Calculated properties

amorphous HfO2 with 6.7 OH/nm², tetrakis(dimethylamido)hafnium adsorbed on a full inhibitor layer of benzotriazole (bound by benzotriazole + OH* → C6H4N3* + H2O; 4.2 per nm²), 1.19 nm² of surface per supercell | r²SCAN+rVV10 (remark: not checked against measurements; one patch of a glass that a learned potential made) | adsorption energy of the intact molecule, negative when bound -0.86 eV
bare W(110), tris(methylcyclopentadienyl)yttrium adsorbed on a full inhibitor layer of aniline (bound by aniline → C6H6N* + ½ H2; 2.7 per nm²), less one molecule per cell,, 1.48 nm² cell | r²SCAN+rVV10 (remark: not checked against measurements) | adsorption energy of the intact molecule, negative when bound -1.62 eV
(0001) facet of hexagonal La2O3 bearing 10.0 hydroxyl (OH) groups per square nanometer, MoO2Cl2 adsorbed on a full inhibitor layer of aniline (bound by aniline + OH* → C6H6N* + H2O; 3.3 per nm²), 1.20 nm² of surface per supercell | r²SCAN+rVV10 (remark: not checked against measurements; the slab has a lower form; the surface has many forms, and lower ones may exist) | adsorption energy of the intact molecule, negative when bound -0.81 eV
OH/H-terminated Si(100)-(2×1) (one of each per dimer, all OH on the same side of the dimer row), MoCl5 adsorbed on a full inhibitor layer of (dimethylamino)trimethylsilane (bound by SiMe3(NMe2) + H* → SiC3H9* + C2H7N; 3.4 per nm²), 1.18 nm² of surface per supercell | r²SCAN+rVV10 (remark: not checked against measurements) | adsorption energy of the intact molecule, negative when bound -0.66 eV
clean Cu(111), tricarbonyl(1,3-cyclohexadiene)ruthenium adsorbed on a full inhibitor layer of 3-hexyne (bound by hexyne → C6H9* + ½ H2; 2.7 per nm²), 1.48 nm² of surface per supercell | optB88-vdW//r²SCAN+rVV10 (remark: not checked against measurements) | adsorption energy of the intact molecule, negative when bound -0.65 eV
amorphous SiO2 with 4.1 OH/nm², (ethylcyclopentadienyl)(pyrrolyl)ruthenium adsorbed on a full inhibitor layer of (dimethylamino)trimethylsilane (bound by SiMe3(NMe2) + H* → SiC3H9* + C2H7N; 2.8 per nm²), less one molecule per cell,, 1.45 nm² of surface per supercell | optB88-vdW//r²SCAN+rVV10 (remark: not checked against measurements; one patch of a glass that a learned potential made; the slab has a lower form) | adsorption energy of the intact molecule, negative when bound -0.97 eV
clean NiAl (110) facet, tetrakis(dimethylamido)hafnium adsorbed on a full inhibitor layer of butanethiol (bound by BuSH → C4H9S* + ½ H2; 6.5 per nm²), less one molecule per cell,, 0.92 nm² of surface per supercell | optB88-vdW//r²SCAN+rVV10 (remark: not checked against measurements; the reference layer relaxed to a lower form) | adsorption energy of the intact molecule, negative when bound -1.12 eV
TiN(111), with a full layer of O in the places of the next N, and H on one O in three, dimethylbis(methylcyclopentadienyl)hafnium adsorbed, 1.62 nm² cell | RPBE//r²SCAN+rVV10 (remark: not checked against measurements) | adsorption energy of the intact molecule, negative when bound 0.23 eV